DFT results

Hf2CSb in P63/mmc, no. 194 was studied in DFT-r2SCAN (remark: metallic, and in good metals electrons carry most of the heat), where its electronic heat conductivity λ_e at 300 K by the Wiedemann–Franz–Lorenz law equals 32 W/m·K, its bulk/shear modulus ratio equals 2.46, its longitudinal sound velocity v_L equals 4.49 km s⁻¹, its shear-wave speed c_s equals 2.30 km s⁻¹, its mean sound velocity v_m equals 2.58 km s⁻¹, its T_D equals 297 K and its minimum lattice thermal conductivity equals 0.76 W/m·K.
Within DFT-r2SCAN, NaGdTiO4 in Pbcm, no. 57 is found to have an average volume per atom of 12.6 Å³/atom.